| formula | case | theory | remark | result |
|---|---|---|---|---|
| a-In-Ga-O (cation ratio In:Ga = 1:5) | Ga atom (bonded to 4 O and 1 H; to 5 O without the defect; 1.93 Å from the defect) at interstitial H (charge -1; as H on metal; nearest metals Ga at 1.6 Å, Ga at 1.9 Å, Ga at 2.6 Å, Ga at 2.9 Å and Ga at 3.0 Å) | DFT (r2SCAN) | such values missed their lab check; a learned potential made the glass; usually not the lowest form at this charge | quadrupole coupling C_Q of ⁷¹Ga 20.1 MHz; field-gradient asymmetry η 0.13 |
| amorphous In-Ga-Zn oxide (In:Ga:Zn = 1:4:1) | Ga atom (bonded to 5 O at 1.86 to 2.09 Å), defect-free, quenched sample 8 | LAK on r2SCAN geometries | such values missed their lab check; a learned potential made the glass | quadrupole coupling C_Q of ⁷¹Ga 14.6 MHz |